First-principles data

Task: estimate the r2SCAN meta-GGA result for a Nb-for-Al substitution in Al2 Ru1 (I4/mmm) (1 out of 18) (remark: doubtful: the moment doesn't fit the electron count, so bands are partly filled on this k-mesh).
Answer: computed energy separation between the highest filled and lowest empty states 0.000 eV

Task: estimate the BEEF-vdW result for HgGeSb2 (I-42d).
Answer: computed energy separation between the highest filled and lowest empty states 0.000 eV

Q: What does HSE06 hybrid DFT give for a (10-10) film of Zr3Ir2PdAl3 (about 12 Å thick (on the ordered crystal's own axes))?
A: The density of states within about 0.2 eV of the Fermi energy is 0.511 states/eV per atom.

Q: What does r2SCAN meta-GGA give for the (100) surface plane of Se1 Ti3 (I-4) (thickness t = 10.1 Å)?
A: The density of states within about 0.2 eV of the Fermi energy is 1.031 states/eV per atom.